First-principles data

[DFT-LDA] Ti2AlC MAX phase, scandium incorporated on the titanium sublattice, 6.25% Sc: density of states within about 0.4 eV of the Fermi energy = 0.447 states/eV per atom
[hybrid DFT (HSE06)] Rb2MgCl2Br2 (I4/mmm), (100) facet, 12.5 Å film: surface energy σ = 0.2 J m⁻²
[PET-OMat-S+D3(BJ) (machine-learned potential)] PtI3 (C2/c): atomic volume = 32 Å3/atom
[DFT (r2SCAN)] Fe2P2O7 (C2/m), (010) facet, 4.0 Å film: surface energy σ = 0.7 J m⁻²
[DFT (r2SCAN)] Mo2Ru3Ni (P-6m2), (11-20) facet, 4.1 Å film (remark: doubtful): surface energy σ = 2.7 J m⁻²
[PET-OMat-S (machine-learned potential)] IrBiO4 (P-1), neutral Ir-on-Bi antisite, 36-atom cell, from the pure elements: defect formation enthalpy ΔHf = 2.9 eV
[optB88-vdW] HfO2 (Pca21), Sn substituting for Hf, 1 in 8: calculated widest band gap in the vicinity of the Fermi level = 3.899 eV, calculated occupied-unoccupied gap = 3.899 eV; vs measured: undoped HfO2 (phase not stated): band gap = 5.8 eV (approximate value)
[hybrid DFT (HSE06)] Sc2Te (C2/m), (100) facet, 15.0 Å film: work function φ = 3.7 eV
[HISS] Sc6IrAg5 (Cmmm): calculated band gap = 0.0 eV
[DFT (PBEsol)] Cu2InGaSe2Te2 (C2): atomic volume = 25 Å3/atom
[optB88-vdW] ScAgGa (P-6m2) (remark: doubtful: it includes the strain energy of another functional's geometry): formation enthalpy = -0.4 eV/atom
[DFT (PBEsol)] CaRh2GaSi (P4/nmm): density of states within about 0.2 eV of the Fermi energy = 0.354 states/eV per atom, Voigt–Reuss–Hill shear modulus = 47.62 GPa, E_VRH = 127.8 GPa, elastic stiffness coefficient c11 = 193.3 GPa, elastic stiffness coefficient c12 = 95.00 GPa, elastic stiffness coefficient c13 = 112.6 GPa
[DFT (r2SCAN)] TiCoSn (P63/mmc): formation enthalpy = -0.2 eV/atom
[DFT (r2SCAN)] AuSn3Sb (P21/c), (001) surface, 11.9 Å film: surface energy σ = 0.4 J m⁻²
[DFT (r2SCAN)] Ti2Mo3Si3 (C2/c), Ag substituting for Ti, 1 in 8: density of states within about 0.4 eV of the Fermi energy = 0.583 states/eV per atom
[HSE12] SrO3 (Aea2), (100) facet, 11.7 Å film: calculated band gap = 4.8 eV